DFT results

r2SCAN meta-GGA predicts that F$_{6}$Rb$_{3}$Rh (C2/m, monoclinic) has a Bader partial charge averaged over Rb sites of 0.91 e, a Bader partial charge averaged over Rh sites of 1.65 e and a Bader partial charge averaged over F sites of -0.73 e. r2SCAN meta-GGA predicts that GeMg$_{2}$SrZn (I4mm, tetragonal) has a Bader partial charge averaged over Sr sites of 1.36 e, a Bader partial charge averaged over Mg sites of 1.37 e, a Bader partial charge averaged over Zn sites of -1.74 e and a Bader partial charge averaged over Ge sites of -2.36 e. r2SCAN+rVV10 predicts that AgGa5Se8 (P-42m) has a Bader partial charge averaged over Ag sites of 0.30 e, a Bader partial charge averaged over Ga sites of 1.06 e and a Bader partial charge averaged over Se sites of -0.70 e. r2SCAN+U predicts that Mn3Cr2Ge3O12 (Ia-3d) has a Bader partial charge averaged over Mn sites of 1.58 e, a Bader partial charge averaged over Cr sites of 1.93 e, a Bader partial charge averaged over Ge sites of 2.43 e and a Bader partial charge averaged over O sites of -1.32 e. r2SCAN+U predicts that H$_{2}$MoNpO$_{6}$ (P-1, triclinic) has a Bader partial charge averaged over Np sites of 2.79 e, a Bader partial charge averaged over Mo sites of 2.70 e, a Bader partial charge averaged over O sites of -1.12 e and a Bader partial charge averaged over H sites of 0.61 e. r2SCAN meta-GGA gives CuP$_{2}$Sr (Cmcm, orthorhombic) a Bader partial charge averaged over Sr sites of 1.42 e, a Bader partial charge averaged over Cu sites of 0.17 e and a Bader partial charge averaged over P sites of -0.80 e. r2SCAN meta-GGA gives Ir$_{3}$RuTi$_{4}$ (Fmmm, orthorhombic) a Bader partial charge averaged over Ti sites of 1.52 e, a Bader partial charge averaged over Ru sites of -1.11 e and a Bader partial charge averaged over Ir sites of -1.66 e. r2SCAN+U gives CrLiO$_{4}$Pb (Imma, orthorhombic) a Bader partial charge averaged over Li sites of 0.91 e, a Bader partial charge averaged over Pb sites of 2.05 e, a Bader partial charge averaged over Cr sites of 1.87 e and a Bader partial charge averaged over O sites of -1.21 e. r2SCAN meta-GGA predicts that Na$_{5}$NpS$_{5}$ (C2/m, monoclinic) has a Bader partial charge averaged over Na sites of 0.86 e, a Bader partial charge averaged over Np sites of 2.08 e and a Bader partial charge averaged over S sites of -1.27 e. r2SCAN meta-GGA gives Al$_{3}$CaGaIr (Pmma, orthorhombic) a Bader partial charge averaged over Ca sites of 1.35 e, a Bader partial charge averaged over Ir sites of -4.36 e, a Bader partial charge averaged over Ga sites of -0.61 e and a Bader partial charge averaged over Al sites of 1.21 e. r2SCAN meta-GGA gives As$_{3}$O$_{14}$Sr$_{5}$ (P6$_{3}$/m, hexagonal) a Bader partial charge averaged over Sr sites of 1.68 e, a Bader partial charge averaged over As sites of 2.78 e and a Bader partial charge averaged over O sites of -1.20 e. r2SCAN+rVV10 gives WMoTeSe2S (P3m1) a Bader partial charge averaged over W sites of 0.91 e, a Bader partial charge averaged over Mo sites of 1.21 e, a Bader partial charge averaged over Te sites of -0.30 e, a Bader partial charge averaged over Se sites of -0.56 e and a Bader partial charge averaged over S sites of -0.70 e.